Calculated properties

PBEsol predicts that AgGa₅ (I4/mcm, tetragonal) has a calculated density of 7.008 g/cc, an average nearest-neighbor distance of 2.615 Å, an a-axis length of 6.430 Å, a cell parameter along the c axis of 10.46 Å and an avg. 1NN shell distance (Ga site) of 2.853 Å. HSE06 predicts that MgZrSe₂ (P6₃/mmc, hexagonal) has a ΔEf of -1.4 eV atom⁻¹. DD-RSH-CAM predicts that ordered Mg₀.₅Zn₀.₅Te (Pmn2₁, orthorhombic) (uniaxially strained by +3% along [100]) has a theoretical energy band gap of 2.7 eV. HSE03 predicts that FeCoPd₆ (P4/mmm, tetragonal) (ε_biax = -2.25% in the (001) plane, all other strains zero) has a net magnetization of 1.0 μB per atom.